DFT results

Q: What does DFT-r2SCAN give for L12 Pd$_3$Sn (remark: metallic, and in good metals electrons carry most of the heat)?
A: The Pugh's ductility index (B/G) is 2.71, the longitudinal speed of sound is 4.69 km/s, the shear-wave speed c$_s$ is 2.33 km/s, the mean sound speed is 2.62 km/s, the Debye temperature is 309 K and the lower limit of lattice thermal conductivity is 0.82 W/m-K.

Q: What does DFT-r2SCAN give for Ca2PN3 (space group Cmce)?
A: The Pugh's ductility index (B/G) is 1.70, the longitudinal speed of sound is 8.29 km/s, the shear-wave speed c$_s$ is 4.76 km/s, the mean sound speed is 5.29 km/s, the Debye temperature is 678 K and the lower limit of lattice thermal conductivity is 1.8 W/m-K.